First-principles data

[harmonic transition-state theory on r²SCAN+rVV10//rev-vdW-DF2] H loss from cyclo[CCHCH(O)CH2CH2CH]* to the surface, giving cyclo[CCCH2CH2CH(O)CH]* + H*, on Ru(0001) (remark: the same calculation in rev-vdW-DF2 missed its lab check on barriers): log10 of the rate constant of the forward reaction in s⁻¹ at 200 °C = 9.8, log10 of the rate constant of the forward reaction in s⁻¹ at 300 °C = 10.4, log10 of the rate constant of the forward reaction in s⁻¹ at 400 °C = 10.9, log10(k_rev/s⁻¹) at 300 °C, per site at unit coverages = 6.4
[harmonic transition-state theory on RPBE//rev-vdW-DF2] surface dissociation step TiH(NH2)F* + * → Ti(NH2)F* + H* on N/Ti-terminated TiN(100): log10 of the rate constant of the forward reaction in s⁻¹ at 200 °C = 0.8, log10 of the rate constant of the forward reaction in s⁻¹ at 300 °C = 3.0, log10 of the rate constant of the forward reaction in s⁻¹ at 400 °C = 4.5, log10(k_rev/s⁻¹) at 300 °C, per site at unit coverages = 9.4
[harmonic transition-state theory on r²SCAN+rVV10//rev-vdW-DF2] reaction Hf(N(CH3)2)2* + H* → Hf(N(CH3)2)* + HN(CH3)2* on Si-terminated HfSi(210) (axes b < c < a) (remark: the same calculation in rev-vdW-DF2 missed its lab check on barriers; a lower minimum lies just before the saddle; no saddle was found on the path): log10 of the forward rate constant in s⁻¹ at 200 °C, per site at unit coverages = -2.9, log10 of the forward rate constant in s⁻¹ at 300 °C, per site at unit coverages = 0.0, log10 of the forward rate constant in s⁻¹ at 400 °C, per site at unit coverages = 2.1
[harmonic transition-state theory on RPBE//rev-vdW-DF2] reaction cyclo[CH2CH2CH2CHCHCH]* → chd* + H* on Si-terminated C49-TiSi2(021) (axes a < c < b), chd: 1,3-cyclohexadiene (remark: the surface itself rearranges): log10 of the rate constant of the forward reaction in s⁻¹ at 200 °C = 5.8, log10 of the rate constant of the forward reaction in s⁻¹ at 300 °C = 7.3, log10 of the rate constant of the forward reaction in s⁻¹ at 400 °C = 8.4